Calculated properties

4H-SiC (P63mc), S on C's site next to interstitial C, 4H polytype, charge +1, spin 1/2, on the hexagonal site of C, about C1 symmetry, nucleus: C with 1 C at 1.42 Å and 2 Si at 1.73 to 1.97 Å, part of the defect and with the most spin by DD-PBE0 on HSE06 geometries → carbon-13 contact hyperfine coupling 33.6 MHz, ¹³C anisotropic hyperfine parameter b (A∥ = a + 2b) 46.5 MHz, local spin population from Voronoi analysis 0.506 electrons
diamond (C), nitrogen at a substitutional site adjacent to beryllium at a substitutional site, charge 0, spin 1/2, about Cs symmetry, nucleus: C with 4 C at 1.53 to 1.55 Å, 4.01 Å from the atom with the most spin, mean of 2 alike by PBEsol on HSE06 geometries → carbon-13 contact hyperfine coupling 5.84 MHz, ¹³C anisotropic hyperfine parameter b (A∥ = a + 2b) 3.37 MHz, local spin population from Voronoi analysis 0.023 electrons